crystal & symmetry & case & experiment & theory & remark & result \\
\hline
Ba3LaAu4 & P4/mmm & Ag substituting for Au (8-fold site), 1 in 16 & - & r²SCAN+SOC & - & density of states N(E) averaged over approximately EF ± 0.4 eV 0.720 states/eV per atom \\
intermetallic InAl2 & P-3m1, trigonal & - & - & r2SCAN meta-GGA & - & ΔHf 0.2 eV/atom \\
lead tin selenide Pb5Sn2Se7 & C2/m, monoclinic & N incorporated on the Se sublattice (NSe) (site 4 of 4), 1 in 14 & - & r2SCAN meta-GGA & - & lattice parameter along the a axis 7.396 Å; lattice parameter b 30.67 Å; c-axis lattice parameter 4.236 Å; average distance from the dopant site to its 6 nearest neighbors 2.740 Å; per-atom volume change ΔV/V0 -2.598 % \\
CrCu8 & I4/mmm & (100) surface, 7.6 Å film & - & PBEsol+DMFT & - & maximum PM-phase persistent d-shell moment 4.135 μ_B; maximum equal-time d-shell moment 4.244 μ_B \\
Pd2AuSn4 & R-3m & - & - & PET-OMat-S (machine-learned potential) & without LO-TO splitting & highest Γ-point phonon frequency 161 1/cm \\
baryte (BaSO4) & - & neutral S vacancy defect (VS), 48-atom cell & - & HSE06 hybrid DFT & doubtful & calculated largest gap near EF 3.257 eV \\
potassium iridium bromide K2IrBr6 & Fm-3m, cubic & (111) face, 17.6 Å film & - & r²SCAN+SOC & - & calculated bandgap 0.0 eV \\
intermetallic La5CoSn & P4/mmm, tetragonal & Ni incorporated on the Co sublattice (NiCo), 1 in 4 & - & HSE06 hybrid DFT & - & substitution energy E_sub -1.0 eV \\
tantalum tungsten silicide TaWSi4 & C2/m, monoclinic & neutral Si vacancy defect (VSi) (next to 5 Si, 2 Ta and 3 W), 36-atom cell, from the pure elements & - & BLYP & doubtful: it includes the strain energy of another functional's geometry & formation energy E_f 1.3 eV \\
silver rhodium fluoride AgRhF4 & C2/c, monoclinic & neutral Ag vacancy defect (VAg), 24-atom cell & - & HLE16 & - & calculated largest gap near EF 1.242 eV; calculated energy separation between the highest filled and lowest empty states 0.000 eV \\
Ba3Ga2 & P4/mbm & neutral Ga vacancy, 40-atom cell, Ba-rich & - & SOGGA & doubtful: it includes the strain energy of another functional's geometry & formation energy E_f 0.1 eV \\
In2AsPS2 & Pm, monoclinic & - & - & GGA-PBEsol & - & density ρ 5.353 g/cm^3; avg. NN distance rNN 2.528 Å; average distance from As to its 3 nearest neighbors 2.513 Å; average distance from P to its 3 nearest neighbors 2.476 Å \\
Ni3Fe & Cm & neutral C interstitial, 32-atom cell, Ni-rich & - & GGA-PBEsol & - & formation energy E_f 0.8 eV \\
LaIrGeN & P4/nmm, tetragonal & (100) face, 12.1 Å film & - & r2SCAN meta-GGA & - & workfunction 3.2 eV \\
PtAu & P4/nmm & neutral Pt-on-Au antisite, 36-atom cell & - & HSE06 hybrid DFT & - & density of states N(E) averaged over approximately EF ± 0.4 eV 0.590 states/eV per atom \\
L11 PtCu & R-3m & - & - & MS0 & - & density of states N(E) averaged over approximately EF ± 0.4 eV 0.573 states/eV per atom \\
NbMo3S4Se4 & P-6m2, hexagonal & neutral Se vacancy defect (VSe) (next to 3 Mo), 36-atom cell & - & rVV10 & - & density of states N(E) averaged over approximately EF ± 0.4 eV 0.321 states/eV per atom \\
intermetallic Ba3In5 & P63/mmc, hexagonal & Pb incorporated on the In sublattice (PbIn) (3-fold site), 1 in 20 & - & r2SCAN meta-GGA & - & substitution energy E_sub -0.3 eV \\
ScPd5Si & P4/mmm & - & - & r2SCAN meta-GGA & - & density of states N(E) averaged over approximately EF ± 0.4 eV 0.192 states/eV per atom \\
intermetallic PdAuIn2 & P4/mmm, tetragonal & (110) face, 4.7 Å film & - & BEEF-vdW & doubtful: the k-mesh, or the interpolation on it, may be too coarse & workfunction 4.6 eV \\
strontium platinum boride SrPt2B & P3212, trigonal & Ga incorporated on the B sublattice (GaB), 1 in 9 & - & HSE06 hybrid DFT & - & density of states N(E) averaged over approximately EF ± 0.4 eV 0.309 states/eV per atom \\
hafnium titanium niobium nitride Hf2TiNbN4 & I-4m2, tetragonal & neutral Hf vacancy defect (VHf) (site 2 of 2), 32-atom cell, from the pure elements & - & PET-OMat-S (machine-learned potential) & - & formation energy E_f 2.6 eV \\
Cu3Au-type MnNi3 & - & - & saturation moment per atom 1.02 μB (atomically ordered) & GGA-PBEsol & - & total magnetic moment per atom 1.1 μ_B/atom \\
IrPdCo2Si2 & P4mm & - & - & SevenNet-l3i5 (machine-learned potential) & - & G_VRH 60.16 GPa; Hill-averaged Young's modulus 166.3 GPa; elastic stiffness constant C11 277.6 GPa; elastic stiffness constant C12 212.0 GPa; elastic stiffness constant C13 205.5 GPa; elastic stiffness constant C33 332.5 GPa \\
AgIn3As2S2 & P-4m2, tetragonal & neutral In vacancy defect (VIn) (next to 4 As), 32-atom cell & - & GGA-PBEsol & - & calculated energy separation between the highest filled and lowest empty states 0.000 eV \\
NbCrGaC & P63mc & - & - & SevenNet-l3i5 (machine-learned potential) & - & B0 168 GPa \\
Zr5RuSb3 & P63/mcm & Si substituting for Sb, 1 in 12 & - & GGA-PBEsol & - & density of states N(E) averaged over approximately EF ± 0.4 eV 0.697 states/eV per atom \\
CaTaNO2 & I4/mcm, tetragonal & (100) face, 10.9 Å film & - & WC & doubtful: it includes the strain energy of another functional's geometry & surface energy per unit area 1.3 J m⁻² \\
Ni7Cu2 & P-62m & (10-10) surface, 5.9 Å film & - & GGA-PBEsol & - & avg. NN distance rNN 2.360 Å; vertical distance between the film's topmost and bottommost nuclei 4.038 Å; shortest interatomic distance d_min 2.315 Å \\
YZrN2 & P4/mmm & (110) surface, 7.0 Å film & - & HSE06 hybrid DFT & - & density of states N(E) averaged over approximately EF ± 0.2 eV 0.150 states/eV per atom \\
gold niobium sulfide AuNbS3 & Cmcm, orthorhombic & neutral H in an interstitial position (H_i), 30-atom cell, from the pure elements & - & HSE06 hybrid DFT & doubtful: it includes the strain energy of another functional's geometry & formation energy E_f 0.9 eV \\
orthorhombic perovskite PbZrO3 & Pbam, orthorhombic & - & - & HSE06 hybrid DFT & - & calculated largest gap near EF 3.919 eV; calculated energy separation between the highest filled and lowest empty states 3.919 eV \\